First-principles data

compound  symmetry  system  method  cell length a [angstrom]  unit-cell edge length c [angstrom]  ρ [g cm⁻³]  mean nearest-neighbour distance [angstrom]  minimum distance from Co to its nearest neighbors [angstrom]  maximum distance from Co to its first-shell neighbors [angstrom]
CoGa₂  P4/mmm  +2% biaxial strain in the (110) plane  r2SCAN  4.089  2.677  7.364  2.444  2.444  2.677